Formula; Space group; Case; Functional; Remark; Result
rhombohedral Y₃Ag₃TeS₈; R3̄m; -; r2SCAN meta-GGA; -; "rms displacement of S along c at 298 K 0.118 Å; root mean square atomic displacement (S, ⊥ c, 298 K) 0.113 Å"
orthorhombic Zr₃RuIr₂ intermetallic; Cmmm; -; r2SCAN meta-GGA; -; "zz component of the Ru electric-field-gradient tensor in its principal axis system 0.77 ×10²¹ V/m²; η of the EFG at Ru 0.43; unsigned quadrupole coupling constant (QCC) of Ru 8.56 MHz; max. NQR freq. (Ru) 2.48 MHz; zz component of the Ir electric-field-gradient tensor in its principal axis system 5.79 ×10²¹ V/m²; η of the EFG at Ir 0.04"
L12 ScRh₃(111) on monoclinic zinc metasilicate (100); -; -; r²SCAN+rVV10; -; potential step due to the interface dipole 1.20 eV
tetragonal TiNbMnRh intermetallic; P4mm; -; r²SCAN with spin–orbit coupling; -; orbital contribution to the Mn magnetic moment with spins oriented along the a axis 0.009 μ_B
AgNb3O8; Ibam; -; GW (G0W0 from r²SCAN); -; "calculated smallest valence-to-conduction band separation at the same k-point 3.47 eV; calculated band gap with SOC 3.42 eV; calculated minimum direct band gap with spin-orbit coupling 3.42 eV"
tetragonal Hf₄VSn₃ intermetallic; I4/mcm; -; r²SCAN with spin–orbit coupling; -; "magnetocrystalline anisotropy constant 1.06 MJ/m³; magnetic anisotropy energy (MAE) 1.1 meV per magnetic atom"
ScIr2O6; P-31m; 193Ir Mössbauer spectrum; r2SCAN meta-GGA; -; "nuclear quadrupole splitting of Ir 1.17 mm/s; zz component of the Ir electric-field-gradient tensor in its principal axis system 7.59 ×10²¹ V/m²; η of the EFG at Ir 0.00"
orthorhombic K₂HgSn intermetallic; Cmcm; -; r2SCAN meta-GGA; -; "zz component of the Hg electric-field-gradient tensor in its principal axis system -59.6 ×10²¹ V/m²; η of the EFG at Hg 0.28"
CsAuCl2; P63/mmc; -; r²SCAN+rVV10; -; "unsigned quadrupole coupling constant (QCC) of Au 543 MHz; max. NQR freq. (Au) 272 MHz"
tetragonal MgZr₄Co₅ intermetallic; P4/mmm; -; r²SCAN with spin–orbit coupling; -; "magnetocrystalline anisotropy constant 0.0086 MJ/m³; magnetic anisotropy energy (MAE) 0.0017 meV per magnetic atom"
Ni₆₇Ir₂₂Al₆P₅ metallic glass; -; -; r2SCAN meta-GGA; a learned potential made the glass; Young's modulus (Y) 120.848 GPa
SrRuAsO₆; P3̄1m; disordered solid solution; HSE06 hybrid DFT; -; calculated band-gap energy 2.43 eV